Computed values

optB88-vdW run on Cr2ZnN (space group P63/mmc) (remark: without LO-TO splitting) finished: top zone-centre optical mode = 632 cm^-1
mBEEF run on GaCu2La (space group P6_3/mmc, No. 194) finished: D(E) averaged from about 0.2 eV below to about 0.2 eV above EF = 0.806 states/eV per atom